Al (No. 225), brittle cleavage on a (111) plane containing an interstitial fluorine layer, 3.63 F per nm² or 1 per 4 primitive cells of the plane, neutral cell, cut between atomic planes 2.30 Å apart by RPBE on rescaled r2SCAN geometries (remark: not checked against measurements) → change in the relaxed work of separation per F atom (its segregation energy from the crystal to the new surface, negative if it embrittles) -2.22 eV, relative change in the relaxed work of separation (from the pure crystal's) -82.1 %, relaxed work of separation (both faces together) 0.272 J/m²
Cu (Fm-3m), cleavage through a sheet of interstitial F in the (111) plane, 4.52 F per nm² or 1 per 4 primitive cells of the plane, neutral cell, cut between atomic planes 2.06 Å apart by PBEsol on rescaled r2SCAN geometries (remark: not checked against measurements) → change in the relaxed work of separation per F atom (its segregation energy from the crystal to the new surface, negative if it embrittles) -3.36 eV, relative change in the relaxed work of separation (from the pure crystal's) -74.5 %, relaxed work of separation (both faces together) 0.840 J/m²